DFT results

At the r2SCAN molecular dynamics level, one impact of a neutral 25 eV Ar atom on Si(100)-2×1 fully covered by Cl-Si-Si-Cl dimers (incident along the normal, on a line that passes 1.91 Å from Si 1.2 Å below the top and 0.14 Å from Si 2.5 Å below the top, slab at 0 K, depths below the host's highest atom, negative above it) (remark: one trajectory, not a mean) shows a distance from the projectile to the nearest atom at 37.3 fs of 2.72 Å, a distance from the projectile to the nearest atom at 43.4 fs of 2.35 Å, a distance from the projectile to the nearest atom at 57.3 fs of 1.61 Å, a distance from the projectile to the nearest atom at 103.3 fs of 2.89 Å, a distance from the projectile to the nearest atom at 269.2 fs of 2.61 Å and a distance from the projectile to the nearest atom at 389.2 fs of 3.16 Å. At the r2SCAN molecular dynamics level, one impact of a neutral 14.3 eV Xe atom on bare Pt(111) slab (projectile launched 45° from the normal, aimed to miss one top-layer platinum atom by 1.08 Å and another by 1.87 Å, 0 K substrate, depths taken from the highest host atom, negative above it) (remark: one trajectory, not a mean) shows a distance from the projectile to the nearest atom at 1.3 fs of 4.45 Å, a distance from the projectile to the nearest atom at 16.5 fs of 3.86 Å, a distance from the projectile to the nearest atom at 30.6 fs of 3.35 Å, a distance from the projectile to the nearest atom at 44.8 fs of 2.90 Å, a distance from the projectile to the nearest atom at 59 fs of 2.55 Å and a distance from the projectile to the nearest atom at 73.9 fs of 2.38 Å. At the r2SCAN molecular dynamics level, one impact of a neutral 25 eV Ar atom on chlorinated monoclinic HfO2(-111), with 2.3 terminal Cl and 6.9 bridging Cl per nm² (incident along the normal, on a line that passes 0.48 Å from Cl 1.1 Å above the top and 1.72 Å from Hf 0.6 Å below the top, slab at 0 K, depths below the host's highest atom, negative above it) (remark: one trajectory, not a mean) shows a distance from the projectile to the nearest atom at 50 fs of 2.54 Å, a distance from the projectile to the nearest atom at 92.8 fs of 2.86 Å, a distance from the projectile to the nearest atom at 175.4 fs of 2.71 Å, a distance from the projectile to the nearest atom at 250.4 fs of 2.86 Å, a distance from the projectile to the nearest atom at 303.7 fs of 3.03 Å and a distance from the projectile to the nearest atom at 348.7 fs of 3.95 Å. According to r2SCAN molecular dynamics, one impact of a neutral 25 eV He atom on bare W(100) slab (incident at 90° to the surface plane, undeflected path 0.70 and 1.64 Å from W atoms at the top and 1.5 Å below it, respectively, target temperature 0 K, depth increasing inward from the highest host atom) (remark: one trajectory, not a mean) has a distance from the projectile to the nearest atom at 0.4 fs of 3.49 Å, a distance from the projectile to the nearest atom at 2.2 fs of 2.86 Å, a distance from the projectile to the nearest atom at 4.1 fs of 2.23 Å, a distance from the projectile to the nearest atom at 6 fs of 1.63 Å, a distance from the projectile to the nearest atom at 8.1 fs of 1.12 Å and a distance from the projectile to the nearest atom at 8.6 fs of 1.09 Å. At the r2SCAN molecular dynamics level, one impact of a neutral 25 eV H atom on rearranged form of amorphous SiO2 with F (incident along the normal, aimed at a point 0.1 Å from the highest Si atom, on a line that passes 0.89 Å from F 0.8 Å above the top and 0.10 Å from Si 0.4 Å below the top, slab at 0 K, depths below the host's highest atom, negative above it) (remark: one trajectory, not a mean; a learned potential made the glass) shows a distance from the projectile to the nearest atom at 0.1 fs of 2.85 Å, a distance from the projectile to the nearest atom at 1 fs of 2.26 Å, a distance from the projectile to the nearest atom at 2 fs of 1.70 Å, a distance from the projectile to the nearest atom at 2.9 fs of 1.22 Å, a distance from the projectile to the nearest atom at 3.8 fs of 0.96 Å and a distance from the projectile to the nearest atom at 4.9 fs of 0.89 Å. At the r2SCAN molecular dynamics level, one impact of a neutral 14 eV Ar atom on graphite (0001) (projectile launched 60° from the normal, aimed to miss one top-layer carbon atom by 1.62 Å and another by 0.99 Å, 0 K substrate, depths taken from the highest host atom, negative above it) (remark: one trajectory, not a mean) shows a distance from the projectile to the nearest atom at 1.3 fs of 3.46 Å, a distance from the projectile to the nearest atom at 9.2 fs of 3.14 Å, a distance from the projectile to the nearest atom at 17.1 fs of 2.94 Å, a distance from the projectile to the nearest atom at 25.1 fs of 2.63 Å, a distance from the projectile to the nearest atom at 33.3 fs of 2.28 Å and a distance from the projectile to the nearest atom at 42 fs of 2.22 Å. According to r2SCAN molecular dynamics, one impact of a neutral 25 eV Ar atom on Mo(110), with half a layer of O in threefold hollows (2×1) (incident along the normal, aimed at a point 0.1 Å from the highest Mo atom, on a line that passes 1.77 Å from O 1.1 Å above the top and 1.78 Å from O 1.1 Å above the top, slab at 0 K, depths below the host's highest atom, negative above it) (remark: one trajectory, not a mean) has a distance from the projectile to the nearest atom at 1.2 fs of 3.55 Å, a distance from the projectile to the nearest atom at 7.1 fs of 3.00 Å, a distance from the projectile to the nearest atom at 13 fs of 2.51 Å, a distance from the projectile to the nearest atom at 19.1 fs of 2.15 Å, a distance from the projectile to the nearest atom at 27.8 fs of 1.60 Å and a distance from the projectile to the nearest atom at 29.3 fs of 1.58 Å.